First-principles data

[rev-vdW-DF2] CH3CH2I(a) → CH2CH2I(a) + H(a) on the Cu(111) facet (remark: this method missed its lab check; a reactant or product has no intact minimum): energy barrier for the surface reaction from the adsorbed initial state = 1.76 eV, Ea,app (from the gas-phase reactant) = 1.08 eV
[r2SCAN+rVV10] MoO2Cl2 adsorption on Si(100)-2×1 with a single H on each atom of every dimer, adsorbed as the whole molecule, 0.85 per square nanometre (remark: at best metastable, as a reacted form is lower in r2SCAN+rVV10): smallest interatomic distance between non-bonded adsorbate Mo and surface H atoms = 2.60 angstrom, largest Δd(Mo-Cl) on adsorption = 0.014 angstrom, largest Δd(Mo-O) on adsorption = 0.011 angstrom
[ωB97M-V//r2SCAN+rVV10] otherwise bare GaN(10-10), reaction CH3* + H* → CH4(g) (recombinative desorption) at two bonded surface atoms (Al-CH3 and N-H), periodic surface cell, 1.32 nm² (remark: not checked against measurements): reaction energy including product desorption = 1.62 eV
[harmonic transition-state theory on r2SCAN+rVV10//rev-vdW-DF2] the reaction Ti(CH3CH(CH3)O)3N* + H* → Ti(CH3CH(CH3)O)2N* + CH3CH(CH3)OH* on N/Ti-terminated TiN(100) (remark: the same calculation in rev-vdW-DF2 missed its lab check on barriers; the saddle is only one stage's, and another may be higher; DFT didn't follow the whole path): common logarithm of the rate constant of the forward reaction in s⁻¹ per site, at 200 °C and unit coverages = -5.1, common logarithm of the rate constant of the forward reaction in s⁻¹ per site, at 300 °C and unit coverages = -2.0, common logarithm of the rate constant of the forward reaction in s⁻¹ per site, at 400 °C and unit coverages = 0.2, lg(k_rev/s⁻¹) at 300 °C, site-normalised, unit coverages = 9.1
[optB88-vdW//rev-vdW-DF2] the reaction CNH2* → CNH* + H* on Mo(321) (remark: the same calculation in rev-vdW-DF2 missed its lab check): energy barrier for the surface reaction from the adsorbed initial state = 0.99 eV
[optB88-vdW//rev-vdW-DF2] the reaction CH2NH2* → CHNH2* + H* on Ir(111) (remark: not checked against measurements): reaction energy at infinite separation of the adsorbed species = -0.06 eV
[r2SCAN on r2SCAN+rVV10 geometries] M-phase (P21/c) Hf0.5Zr0.5O2 (110) film with 8 layers of metal ions and vacuum on both sides, alternating planes of hafnium and zirconium, uptake of 5 H2O per 38 Å² cell on each face (remark: the same calculation in r2SCAN+rVV10 missed its lab check): surface energy per unit area (mean of both faces, relative to the crystal and free H2O at 0 K) = -0.85 J/m^2, integral adsorption energy per H2O, starting from the uncovered film (negative for exothermic uptake) = -1.159 eV
[r2SCAN-D4//ωB97X-D3(BJ)] gas-phase dissociative electron attachment e⁻ + BMe3(PH3) → BMe2(PH3) + CH3⁻ (remark: not checked against measurements): thermochemical threshold Eth(0 K) = 3.28 eV